crystal	space group	functional	result
C14 HfOs<sub>2</sub>	-	DFT (r2SCAN)	states at the Fermi level 0.85 per eV per atom
Hf2Cr3Al	R-3m	r²SCAN + SOC	magnetic anisotropy constant 2.77 MJ/m³; magnetic anisotropy energy 0.58 meV per magnetic atom